DFT results

formula  method  V_doped − V_undoped [Å³]  energy retained once the dopant has been removed [eV]  magnitude of the residual volume change ΔV_res after dopant removal [Å³]
atom of arsenic inserted among 2 Ti and 6 Si neighbours in a void of the amorphous Ti₀.₅₀Si₀.₅₀ contact film on Si (sample no. 6, site no. 3)  DFT (r2SCAN)  16.7  0.00078  0.065